Calculations on Ir₂VTa (space group I4mm) with r²SCAN+rVV10 (remark: doubtful: it includes the strain energy of another functional's geometry) yield a ΔE relative to the P4/mmm ordered structure (0% unlike pairs) of 11.99 meV/atom.